crystal & case & theory & remark & result \\
\hline
gaseous Ti(SiH3)4 & name: tetrakis(silyl)titanium & CCSD(T)//ωB97X-D3(BJ) & not checked against measurements; spin-contaminated & IE_v 8.94 eV \\
c-BAs & Cl interstitial & HSE06 & a lower state may be missing; not converged with the cell's size; this method missed its lab check & (0/+) defect level above the top of the valence band 1.02 eV; (0/+) defect level below the bottom of the conduction band 0.81 eV; (−/0) defect level above the top of the valence band 1.29 eV; (−/0) defect level below the bottom of the conduction band 0.53 eV \\
gas-phase reaction PMe2(SMe) → PMe2 + SMe & - & PBE0-D3(BJ) & - & r(P-S), leaving ligand, reactant geometry 2.112 Å; total Wiberg-Mayer bond order to the leaving ligand 0.98; relaxed force constant of the bond that breaks 230 N/m; net charge on the dissociating ligand in the undissociated reactant from Bader analysis -0.39 e; electronic dissociation energy to unrelaxed fragments 290 kJ/mol \\
Ru self-interstitial diffusion along the Σ5(310)[001] symmetric tilt grain boundary of CsCl-type RuAl & - & r2SCAN & not checked against measurements; may depend on the cell's width & energy barrier to migration along [001] 0.58 eV; energy barrier to migration along [1-30] 1.05 eV; lowest activation energy for migration along the boundary minus that in the bulk 0.51 eV; migration barrier in the easiest direction minus the bulk's, plus the segregation energy -2.79 eV \\
gas-phase dissociative ionization e⁻ + InMe(iPr) → InMe⁺ + iPr + 2 e⁻ & - & r²SCAN-D4//ωB97X-D3(BJ) & not checked against measurements & thermochemical threshold at 0 K 7.92 eV \\
Cl substituting for Ni at the (111) twin boundary in MnP-type NiSi & 0.88 solute atoms per nm² & LAK + Landauer transport & the same calculation in r2SCAN missed its lab check on pure metals' clean boundaries; may not be converged & ΔRA relative to the clean boundary 0.040 fΩ m²; specific resistance 1.67 fΩ m²; mean electron reflectivity 50.3 %; ballistic Landauer conductance per unit area 0.3015 ×10¹⁵ S/m² \\
ZB GaAs & Ru substituting for Ga, defect charge +1, concentration 1e20 cm⁻³, carrier-phonon scattering not included & PBEsol (partly with r²SCAN force constants) + T-matrix and Boltzmann transport & the same calculation in r2SCAN missed its lab check on dopants that give free carriers; from a small supercell, whose images affect the defect strongly & phonon thermal conductivity at 300 K with the defect's mass mismatch but unchanged force constants 33.1 W/(m·K) \\
Mg-substituted polar orthorhombic Hf0.5Zr0.5O2 with Mg on 9.38% of cation sites and 4.69% of the O sites vacant to compensate it & unstressed, one Zr15Hf14Mg3O61 special quasi-random structure, single-domain, long axis labelled 1, positive 3 along the polarization relative to the fluorite parent phase & r²SCAN+rVV10 & not checked against measurements & piezoelectric coefficient e33 -0.86 C/m²; piezoelectric coefficient e31 0.20 C/m²; piezoelectric coefficient e32 -0.96 C/m²; piezoelectric coefficient e15 0.21 C/m²; piezoelectric coefficient e24 0.89 C/m² \\